Computed values

Within r2SCAN meta-GGA, CsAlS2 (space group #15) is found to have a magnetic moment of 0.00 μB/atom.
L12 TiPd3 was studied in r2SCAN meta-GGA, where its magnetic moment equals 0.00 μB/atom.
Within r2SCAN+rVV10, OsGa2 (space group #70) is found to have a magnetic moment of 0.00 μB/atom.
YScNi (space group Pnma) was studied in r2SCAN meta-GGA, where its magnetic moment equals 0.00 μB/atom.
CsW2As2 (space group #139) was studied in r2SCAN meta-GGA, where its magnetic moment equals 0.00 μB/atom.
Ba2ZnTeO6 (space group #225) was studied in r2SCAN+rVV10, where its magnetic moment equals 0.00 μB/atom.
beryllium telluride (space group #136) was studied in HSE06 hybrid DFT, where its magnetic moment equals 0.00 μB/atom.
Na2B3N3S (space group #150) was studied in r2SCAN+rVV10, where its magnetic moment equals 0.00 μB/atom.
YNiSiH (space group #129) was studied in r2SCAN meta-GGA, where its magnetic moment equals 0.00 μB/atom.
Within r2SCAN+D4, LaSI (space group P4/nmm) is found to have a magnetic moment of 0.00 μB/atom.
Within r2SCAN+rVV10, TaPtSi (space group Pnma) is found to have a magnetic moment of 0.00 μB/atom.
Within r2SCAN meta-GGA, Rb3LaF6 (space group #14) is found to have a magnetic moment of 0.00 μB/atom.
Within r2SCAN meta-GGA, CaAcSi (space group #194) is found to have a magnetic moment of 0.00 μB/atom.
lanthanum stannate (space group #227) was studied in DFT-LDA, where its magnetic moment equals 0.00 μB/atom.
ThAg2 (space group P6/mmm) was studied in DFT (PBE), where its magnetic moment equals 0.00 μB/atom.
La2MgPd2 (space group #127) was studied in r2SCAN meta-GGA, where its magnetic moment equals 0.00 μB/atom.